First-principles data

r2SCAN meta-GGA run on B at the Σ13 (431)[1̄11] STGB in bcc W, ground-state interstitial site, Γ = 1/1.02 atoms/nm² (remark: this method missed its lab check) finished: segregation energy from an interstitial site in bulk W (negative if bound) = -3.31 eV